Simulation summary

Within DFT (r2SCAN), CuHg2GaS4 [I-4, tetragonal] is found to have a Pugh ratio (K/G) of 2.92, a longitudinal speed of sound of 4.04 km s⁻¹, a transverse elastic wave velocity v_t of 1.96 km s⁻¹, an average sound velocity of 2.20 km s⁻¹, a Debye temperature θ_D of 234 K and a theoretical minimum κ_L of 0.56 W m⁻¹ K⁻¹.
CaZn2Al3 [P6/mmm, hexagonal] was studied in DFT (r2SCAN) (remark: metallic, and in good metals electrons carry most of the heat), where its Pugh ratio (K/G) equals 2.15, its longitudinal speed of sound equals 5.44 km s⁻¹, its transverse elastic wave velocity v_t equals 2.92 km s⁻¹, its average sound velocity equals 3.26 km s⁻¹, its Debye temperature θ_D equals 366 K and its theoretical minimum κ_L equals 0.89 W m⁻¹ K⁻¹.
ThFe2Si2 [I4/mmm, tetragonal] was studied in DFT (r2SCAN) (remark: metallic, and in good metals electrons carry most of the heat), where its Pugh ratio (K/G) equals 1.63, its longitudinal speed of sound equals 5.33 km s⁻¹, its transverse elastic wave velocity v_t equals 3.09 km s⁻¹, its average sound velocity equals 3.43 km s⁻¹, its Debye temperature θ_D equals 402 K and its theoretical minimum κ_L equals 0.99 W m⁻¹ K⁻¹.
LaHf2Pd9 [P4/mmm, tetragonal] was studied in DFT (r2SCAN) (remark: metallic, and in good metals electrons carry most of the heat), where its Pugh ratio (K/G) equals 2.19, its longitudinal speed of sound equals 4.63 km s⁻¹, its transverse elastic wave velocity v_t equals 2.47 km s⁻¹, its average sound velocity equals 2.76 km s⁻¹, its Debye temperature θ_D equals 321 K and its theoretical minimum κ_L equals 0.82 W m⁻¹ K⁻¹.
Pd8Al2Ge [C2/m, monoclinic] was studied in DFT (r2SCAN) (remark: metallic, and in good metals electrons carry most of the heat), where its Pugh ratio (K/G) equals 6.19, its longitudinal speed of sound equals 3.87 km s⁻¹, its transverse elastic wave velocity v_t equals 1.41 km s⁻¹, its average sound velocity equals 1.60 km s⁻¹, its Debye temperature θ_D equals 194 K and its theoretical minimum κ_L equals 0.62 W m⁻¹ K⁻¹.
Tl2TeS3 [Pnma] was studied in r2SCAN+rVV10, where its Pugh ratio (K/G) equals 2.52, its longitudinal speed of sound equals 2.37 km s⁻¹, its transverse elastic wave velocity v_t equals 1.21 km s⁻¹, its average sound velocity equals 1.35 km s⁻¹, its Debye temperature θ_D equals 134 K and its theoretical minimum κ_L equals 0.29 W m⁻¹ K⁻¹.
Within DFT (r2SCAN), Rh5Ga2As [Pbam, orthorhombic] (remark: metallic, and in good metals electrons carry most of the heat) is found to have a Pugh ratio (K/G) of 2.73, a longitudinal speed of sound of 5.28 km s⁻¹, a transverse elastic wave velocity v_t of 2.62 km s⁻¹, an average sound velocity of 2.94 km s⁻¹, a Debye temperature θ_D of 364 K and a theoretical minimum κ_L of 1.0 W m⁻¹ K⁻¹.
Within DFT (r2SCAN), SrNi2In [P63/mmc, hexagonal] (remark: metallic, and in good metals electrons carry most of the heat) is found to have a Pugh ratio (K/G) of 2.67, a longitudinal speed of sound of 3.93 km s⁻¹, a transverse elastic wave velocity v_t of 1.96 km s⁻¹, an average sound velocity of 2.20 km s⁻¹, a Debye temperature θ_D of 235 K and a theoretical minimum κ_L of 0.56 W m⁻¹ K⁻¹.
Within r2SCAN+rVV10, C11H17N5S2 [P-1, triclinic] is found to have a Pugh ratio (K/G) of 2.62, a longitudinal speed of sound of 3.61 km s⁻¹, a transverse elastic wave velocity v_t of 1.81 km s⁻¹, an average sound velocity of 2.03 km s⁻¹, a Debye temperature θ_D of 286 K and a theoretical minimum κ_L of 0.90 W m⁻¹ K⁻¹.
Within DFT (r2SCAN), Sc3MnNi2 [P4/mmm, tetragonal] (remark: metallic, and in good metals electrons carry most of the heat) is found to have a Pugh ratio (K/G) of 1.89, a longitudinal speed of sound of 5.48 km s⁻¹, a transverse elastic wave velocity v_t of 3.05 km s⁻¹, an average sound velocity of 3.40 km s⁻¹, a Debye temperature θ_D of 395 K and a theoretical minimum κ_L of 0.98 W m⁻¹ K⁻¹.
Within DFT (r2SCAN), ZrTi2 [Cmcm, orthorhombic] (remark: metallic, and in good metals electrons carry most of the heat) is found to have a Pugh ratio (K/G) of 2.43, a longitudinal speed of sound of 5.13 km s⁻¹, a transverse elastic wave velocity v_t of 2.64 km s⁻¹, an average sound velocity of 2.96 km s⁻¹, a Debye temperature θ_D of 328 K and a theoretical minimum κ_L of 0.80 W m⁻¹ K⁻¹.
LaGaSi [I41md, tetragonal] was studied in DFT (r2SCAN) (remark: metallic, and in good metals electrons carry most of the heat), where its Pugh ratio (K/G) equals 1.51, its longitudinal speed of sound equals 5.08 km s⁻¹, its transverse elastic wave velocity v_t equals 3.01 km s⁻¹, its average sound velocity equals 3.33 km s⁻¹, its Debye temperature θ_D equals 352 K and its theoretical minimum κ_L equals 0.78 W m⁻¹ K⁻¹.
C14H18Br2N2Pd [P-1, triclinic] was studied in r2SCAN+rVV10, where its Pugh ratio (K/G) equals 2.03, its longitudinal speed of sound equals 3.07 km s⁻¹, its transverse elastic wave velocity v_t equals 1.68 km s⁻¹, its average sound velocity equals 1.87 km s⁻¹, its Debye temperature θ_D equals 259 K and its theoretical minimum κ_L equals 0.77 W m⁻¹ K⁻¹.
Within DFT (r2SCAN), Zr3PtAl3 [Cmcm, orthorhombic] (remark: metallic, and in good metals electrons carry most of the heat) is found to have a Pugh ratio (K/G) of 2.00, a longitudinal speed of sound of 5.57 km s⁻¹, a transverse elastic wave velocity v_t of 3.05 km s⁻¹, an average sound velocity of 3.40 km s⁻¹, a Debye temperature θ_D of 381 K and a theoretical minimum κ_L of 0.92 W m⁻¹ K⁻¹.
Y2Sc4Si3O2 [I4/mmm, tetragonal] was studied in DFT (r2SCAN) (remark: metallic, and in good metals electrons carry most of the heat), where its Pugh ratio (K/G) equals 1.51, its longitudinal speed of sound equals 7.14 km s⁻¹, its transverse elastic wave velocity v_t equals 4.24 km s⁻¹, its average sound velocity equals 4.69 km s⁻¹, its Debye temperature θ_D equals 527 K and its theoretical minimum κ_L equals 1.2 W m⁻¹ K⁻¹.
Within DFT (r2SCAN), Sc12MgAl3 [P4/mmm, tetragonal] (remark: metallic, and in good metals electrons carry most of the heat) is found to have a Pugh ratio (K/G) of 1.50, a longitudinal speed of sound of 6.26 km s⁻¹, a transverse elastic wave velocity v_t of 3.72 km s⁻¹, an average sound velocity of 4.12 km s⁻¹, a Debye temperature θ_D of 434 K and a theoretical minimum κ_L of 0.96 W m⁻¹ K⁻¹.
Sc6GaSb2 [P-62m, hexagonal] was studied in DFT (r2SCAN) (remark: metallic, and in good metals electrons carry most of the heat), where its Pugh ratio (K/G) equals 1.74, its longitudinal speed of sound equals 5.33 km s⁻¹, its transverse elastic wave velocity v_t equals 3.04 km s⁻¹, its average sound velocity equals 3.38 km s⁻¹, its Debye temperature θ_D equals 355 K and its theoretical minimum κ_L equals 0.79 W m⁻¹ K⁻¹.
Within DFT (r2SCAN), TiW3Fe8 [P3m1] (remark: metallic, and in good metals electrons carry most of the heat) is found to have a Pugh ratio (K/G) of 1.87, a longitudinal speed of sound of 5.53 km s⁻¹, a transverse elastic wave velocity v_t of 3.09 km s⁻¹, an average sound velocity of 3.44 km s⁻¹, a Debye temperature θ_D of 436 K and a theoretical minimum κ_L of 1.2 W m⁻¹ K⁻¹.
Ba5P2O2 [Ima2, orthorhombic] was studied in r2SCAN+rVV10, where its Pugh ratio (K/G) equals 2.56, its longitudinal speed of sound equals 3.81 km s⁻¹, its transverse elastic wave velocity v_t equals 1.93 km s⁻¹, its average sound velocity equals 2.16 km s⁻¹, its Debye temperature θ_D equals 206 K and its theoretical minimum κ_L equals 0.43 W m⁻¹ K⁻¹.
Within DFT (r2SCAN), NiAu4Zn5 [P4/mmm] (remark: metallic, and in good metals electrons carry most of the heat) is found to have a Pugh ratio (K/G) of 5.63, a longitudinal speed of sound of 3.64 km s⁻¹, a transverse elastic wave velocity v_t of 1.38 km s⁻¹, an average sound velocity of 1.57 km s⁻¹, a Debye temperature θ_D of 190 K and a theoretical minimum κ_L of 0.59 W m⁻¹ K⁻¹.
Within DFT (r2SCAN), TiMnRuGe [I-4m2] (remark: metallic, and in good metals electrons carry most of the heat) is found to have a Pugh ratio (K/G) of 2.76, a longitudinal speed of sound of 5.54 km s⁻¹, a transverse elastic wave velocity v_t of 2.74 km s⁻¹, an average sound velocity of 3.07 km s⁻¹, a Debye temperature θ_D of 379 K and a theoretical minimum κ_L of 1.1 W m⁻¹ K⁻¹.
Within DFT (r2SCAN), Mg8AuAl2 [Immm, orthorhombic] (remark: metallic, and in good metals electrons carry most of the heat) is found to have a Pugh ratio (K/G) of 2.28, a longitudinal speed of sound of 4.94 km s⁻¹, a transverse elastic wave velocity v_t of 2.60 km s⁻¹, an average sound velocity of 2.90 km s⁻¹, a Debye temperature θ_D of 316 K and a theoretical minimum κ_L of 0.75 W m⁻¹ K⁻¹.
MnCo5Ga4 [P4/mmm, tetragonal] was studied in DFT (r2SCAN) (remark: metallic, and in good metals electrons carry most of the heat), where its Pugh ratio (K/G) equals 1.92, its longitudinal speed of sound equals 5.79 km s⁻¹, its transverse elastic wave velocity v_t equals 3.21 km s⁻¹, its average sound velocity equals 3.58 km s⁻¹, its Debye temperature θ_D equals 469 K and its theoretical minimum κ_L equals 1.3 W m⁻¹ K⁻¹.
Within DFT (r2SCAN), Ba2Pd2Al [Fdd2, orthorhombic] (remark: metallic, and in good metals electrons carry most of the heat) is found to have a Pugh ratio (K/G) of 3.04, a longitudinal speed of sound of 3.13 km s⁻¹, a transverse elastic wave velocity v_t of 1.50 km s⁻¹, an average sound velocity of 1.68 km s⁻¹, a Debye temperature θ_D of 166 K and a theoretical minimum κ_L of 0.38 W m⁻¹ K⁻¹.